First-principles data

A surface O atom (bonded to Si, and to Hf of the adsorbate; 0.3 Å below the adsorbate-free surface's top heavy atom) beside the adsorbed product of the step O-Hf(NEtMe)3* + MeOH → O-Hf(NEtMe)2(OMe)* + HNEtMe (earlier: Hf(NEtMe)4 binds at O-H and loses NEtMe as HNEtMe) on α-cristobalite SiO2(101) surface with 4.9 single silanol groups per nm² (at a coverage of 0.61/nm²) was studied in r2SCAN+rVV10 (remark: the product may have lower forms), where its bond distance R(O–Si) equals 1.59 Å and its O–Hf bond length to the adsorbate equals 1.98 Å.